Calculated properties

[r2SCAN meta-GGA] niobium gallium carbide MAX phase (P6₃/mmc), Zn_Ga center, 1 in 8: substitution energy = 0.59 eV
[r2SCAN meta-GGA] tetragonal BaAg₂Sn₂ (I4/mmm), Ca_Ba center, 1 in 5: substitution energy = 0.79 eV
[DFT (PBEsol)] tetragonal calcium sulphate (I4₁/a), In_Ca center, 1 in 8: substitution energy = 6.05 eV
[MS-PBEl] Zr3AgZn2 (P4/mmm), Hf substituting for Zr (13-fold site), 1 in 12 (remark: doubtful: it includes the strain energy of another functional's geometry): substitution energy = 0.16 eV
[r2SCAN+D3(BJ)] BaMg2Ag2Ga2 (R-3m), Al substituting for Ga, 1 in 8: substitution energy = 0.42 eV
[HSE06 hybrid DFT] tetragonal Cu₂TlAlSe₄ (I4̄), Sn_Al center, 1 in 4 (remark: doubtful: it includes the strain energy of another functional's geometry): substitution energy = 2.34 eV
[r2SCAN+rVV10] tetragonal Pd₄Zn₂GaSn (P4/mmm), Ni_Zn center (14-fold site), 1 in 8 (remark: doubtful: it includes the strain energy of another functional's geometry): substitution energy = 0.49 eV
[BEEF-vdW] monoclinic ordered In₀.₇₅Al₀.₂₅As (Cm), Fe_Al center (site 2 of 2), 1 in 6 (remark: doubtful: it includes the strain energy of another functional's geometry): substitution energy = 1.99 eV
[DFT (PBEsol)] Ba2IrO4 (I4/mmm), Fe substituting for Ir, 1 in 5 (remark: doubtful): substitution energy = -2.30 eV
[HSE06 hybrid DFT] tetragonal MgZr₂In (P4/mmm), Sn_In center, 1 in 8: substitution energy = -0.51 eV
[DFT-LDA] RhPtGa4 (P4/mmm), Zn substituting for Ga, 1 in 16 (remark: doubtful: it includes the strain energy of another functional's geometry): substitution energy = 0.40 eV
[DFT (PBEsol)] CeFe2P2 (I4/mmm), Y substituting for Ce, 1 in 5: substitution energy = -0.28 eV
[mBEEF] trigonal RaCd₂Sb₂ (P3̄m1), In_Cd center, 1 in 12 (remark: doubtful: it includes the strain energy of another functional's geometry): substitution energy = 0.46 eV
[revTPSS] trigonal Ta₃Cr₈Ga (P3m1), Fe_Cr center (site 2 of 4), 1 in 24 (remark: doubtful: it includes the strain energy of another functional's geometry): substitution energy = -0.33 eV
[r2SCAN+D3(BJ)-ATM] hexagonal niobium diselenide (P6₃/mmc), Ir_Nb center (site 2 of 2), 1 in 12 (remark: doubtful): substitution energy = 2.21 eV
[r2SCAN+SOC] tetragonal SrZn₂P₂ (I4/mmm), Cu_Zn center, 1 in 10: substitution energy = 0.57 eV